With PBEsol, we obtain for trigonal TaTi5C3 (P31m) an electronic density of states near the Fermi level (within about 0.2 eV) of 0.888 states/eV per atom, an elastic stiffness constant C11 of 363.6 GPa, an elastic stiffness constant C12 of 61.87 GPa, an elastic stiffness constant C13 of 66.40 GPa, an elastic stiffness constant C33 of 307.1 GPa and an elastic stiffness constant C44 of 7.90 GPa.